First-principles data

monoclinic BaLaMnF7 (P21/c) by HSE (remark: the magnetic order is undecided) → magnetization M 0.50 μB/atom
orthorhombic Co2SiO4 (dicobalt silicate) (Fddd) by r²SCAN → magnetization M 0.00 μB/atom
monoclinic Ir2WTe6 (C2/c) by r2SCAN+rVV10 → magnetization M 0.00 μB/atom
trigonal Co2IrO6 (P-31m) by r2SCAN+rVV10 → magnetization M 0.00 μB/atom
cubic Zn3SnO (Pm-3m) by r2SCAN+rVV10 → magnetization M 0.00 μB/atom
hexagonal Sc3CrC2N2 (P63/mmc) by r²SCAN → magnetization M 0.00 μB/atom
trigonal AlSn2Bi (P-3) by r2SCAN+rVV10 → magnetization M 0.00 μB/atom
monoclinic Cd4TlBiAs4 (P2/m) by r²SCAN → magnetization M 0.00 μB/atom
tetragonal PtWSe4 (P42/mcm) by r2SCAN+rVV10 → magnetization M 0.00 μB/atom
cubic Zr4C3 (Pm-3m) by r²SCAN → magnetization M 0.00 μB/atom
tetragonal MgNi5As4 (I41md) by r2SCAN+rVV10 → magnetization M 0.00 μB/atom
monoclinic Ba2Ag(PO4)2 (P21/c) by r²SCAN → magnetization M 0.00 μB/atom
tetragonal LiTa12O12 (P4/mmm) by GGA-PBEsol → magnetization M 0.00 μB/atom
monoclinic Ba10Ni5O17 (C2/m) by r²SCAN (remark: the magnetic order is undecided) → magnetization M 0.16 μB/atom
Ni3Mo2N4 (Pc) by r²SCAN → magnetization M 0.00 μB/atom
orthorhombic Ca2TiSe4 (Pnma) by r²SCAN → magnetization M 0.00 μB/atom